DFT results

C in Fd-3m, (111) cleavage through a layer of interstitial Li, Li coverage 4.56 atoms nm⁻² or 1 per 4 primitive 1×1 cells, no net cell charge, cleavage through a 1.54 Å interlayer gap
functional: r²SCAN+rVV10 on r²SCAN geometries
remark: not checked against measurements
change in rigid work of separation per Li atom relative to the pure crystal: -7.08 eV
maximum traction under rigid separation (estimated at the r2SCAN peak-traction opening): 59.9 GPa
relative change in cohesive strength vs. the pure crystal (estimated at the r2SCAN peak-stress separation): -44.6 %